Simulation summary

crystal & system & functional & remark & result \\
\hline
Si(110) with a monolayer of F (one on each outermost Si atom) & etch step (*Si)(*SiF)2SiF + HF(g) → (*SiF)2SiF2 + *SiH (HF breaking the Si-Si back bond), supercell cross-section 1.25 nm² & r2SCAN+rVV10 & - & length of the new Si-F bond in the product 1.59 Å; length of the new Si-H bond in the product 1.50 Å \\
amorphous SiO2 with 4.1 OH per nm² & etch step (*O)2Si(OH)2 + HF(g) + HF(g) → (*O)SiF(OH)2 + *OH + HF(g) (HF breaking the Si-O back bond, with a second HF as the proton's relay), at a site where one Si atom starts bonded to O at 1.60, O at 1.63, O at 1.64, O at 1.64 Å, 1.45 nm² cell & r2SCAN+rVV10 & one patch of a glass that a learned potential made; one site of one small amorphous model; the surface is metastable, as it has a lower form & length of the new Si-F bond in the product 1.60 Å; length of the new O-H bond in the product 0.96 Å \\
(0001) surface of β-Si3N4 terminated by NH2 (6.0 nm⁻²) and NH (6.0 nm⁻²) & etch step (*N)2(*NH)Si(OCH3) + HF(g) + H2O(g) → (*N)2(*NH)SiF + CH3OH(g) + H2O(g) (HF replacing OCH3, with H2O as the proton's relay), supercell cross-section 1.50 nm² & r2SCAN+rVV10 & - & length of the new Si-F bond in the product 1.61 Å \\
F-terminated Si0.5Ge0.5(100)-(2×1) surface with one F per dimer atom & etch step (*Si)SiF3 → *SiF + SiF2(g) (SiF2 leaving; once the site has reacted with 2 F2), starting site geometry: one Si bound to F (1.56 Å), F (1.59 Å), F (1.60 Å) and Si (2.34 Å), cell area: 1.22 nm² & r2SCAN+rVV10 & one random arrangement of the alloy & length of the new Si-F bond in the product 1.61 Å \\